Computed values

Compound & Symmetry & Case & Theory & Remark & Result \\
\hline
Si(100)-(2×1), with one Cl on each dimer atom & - & one impact of a neutral 75 eV Ar atom, incident along the normal, aimed at a point 0.1 Å from the highest atom, which is Cl, on a line that passes 0.10 Å from Cl 1.9 Å above the top and 0.67 Å from Si at the top, slab at 0 K & r²SCAN+rVV10 on r²SCAN geometries & not checked against measurements; the slab is thin for this impact; not converged with the k-mesh; a longer run might end differently; one trajectory, not a mean & total-energy difference, final state (relaxed slab, departed species at rest) minus initial state (undisturbed slab, free projectile) 17.57 eV \\
amorphous mixed oxide of indium, gallium and zinc in the atomic proportions 1:1:2 & - & O atom (bonded to 1 In and 3 Zn; 3.49 Å from the defect) at interstitial H (charge +1; as a hydroxyl; nearest metals Zn at 2.4 Å, Zn at 2.6 Å, Ga at 2.6 Å, In at 2.8 Å and Ga at 2.8 Å) & HSE06 on r²SCAN geometries & such values missed their lab check; a learned potential made the glass & C_Q(¹⁷O) 2.51 MHz \\
the reaction Ti(CH3)2Cp2(g) + 6 SiH2I2(g) → TiSi2(s) + 6 C2H4(g) + 4 SiI2(g) + 4 HI(g) & - & - & RPBE//rev-vdW-DF2 & this method missed its lab check, putting depositions too far uphill & ΔE_elec of reaction 6.90 eV; ΔG_rxn (200 °C, each gas at 1 bar) 1.78 eV; ΔG_rxn (300 °C, each gas at 1 bar) 0.72 eV; ΔG_rxn (400 °C, each gas at 1 bar) -0.34 eV \\
HfZrO4 & Pc & vacancy of Hf, net spin 1 μB at charge -3 and 0 μB at charge -4 & r²SCAN & one charge is never the lowest (negative U); the carrier changes its orbital on the way; the host also self-traps holes; from an extrapolated curve; such barriers missed their lab check, and real ones can be far lower & hole capture barrier E_b (classical, CCD, initial charge state q = -4) 0.02 eV \\
V_O near the a-ZrO2/a-Al2O3 interface & - & 0.9 Å into the amorphous Al2O3 from interface 1, total charge +2, reaction: H in the O vacancy + H on a nearby anion → the vacancy + H2 & r²SCAN + harmonic transition-state theory & one path at one site in one model; the products have a lower arrangement; only H's modes are counted; no tunnelling; not checked against measurements & reverse-rate isotope ratio, H over D, at T = 125 °C 2.3; reverse-rate isotope ratio, H over D, at T = 400 °C 2.1 \\
gas-phase oxidative addition Ru(Me-amd)2(CO) + HI → RuH(Me-amd)2I(CO) & - & Me-amd: N,N'-dimethylacetamidinate & transition-state theory with Eckart tunneling on PBE0-D3(BJ)//ωB97X-D3(BJ) & the same calculation in ωB97M-V missed its lab check on rates; in ωB97M-V at 300 °C it's limited by collisions, so only an upper bound; overstated, as the saddle lies below the reactants; may be far slower at low pressure & log₁₀ of the second-order rate constant (cm³ molecule⁻¹ s⁻¹) in the infinite-pressure limit at 100 °C -9.6; log₁₀ of the second-order rate constant (cm³ molecule⁻¹ s⁻¹) in the infinite-pressure limit at 200 °C -9.6; log₁₀ of the second-order rate constant (cm³ molecule⁻¹ s⁻¹) in the infinite-pressure limit at 300 °C -9.6; log₁₀ of the second-order rate constant (cm³ molecule⁻¹ s⁻¹) in the infinite-pressure limit at 400 °C -9.7 \\
GaN(0001) with NH2 on three of every four top Ga atoms and NH3 on the fourth, with adsorbed Si2H6 & - & not dissociated, surface concentration 0.95E14 cm-2 & r²SCAN+rVV10 & the slab has an unscreened polarization field & vacuum energy level shift on adsorption 0.11 eV \\
a Si vacancy near the interface of HfO2/SiO2 on Si0.75Ge0.25(001) strained to Si & - & 7.3 Å into the Si0.75Ge0.25 from interface 4, the lower (001) face of Si0.75Ge0.25 against SiO2, at a site bonded to 1 Ge + 3 Si & HSE & one site in one model; a nearby site is lower; a lower state of another sort isn't counted; includes a wider rearrangement of the stack; not converged with the cell's size; this method missed its lab check & energy of the -1/-2 transition level relative to the valence-band edge of Si0.75Ge0.25 0.54 eV; distance below the Si0.75Ge0.25 CBM of the Fermi level at which charge states -1 and -2 have equal formation energy 0.37 eV; thermodynamic transition level ε(-1/-2) relative to the valence band maximum of amorphous HfO2 4.02 eV; trap depth below the conduction band of amorphous HfO2, -1/-2 transition 1.54 eV; thermodynamic transition level ε(-1/-2) relative to the valence band maximum of amorphous SiO2 4.59 eV; trap depth below the conduction band of amorphous SiO2, -1/-2 transition 2.89 eV \\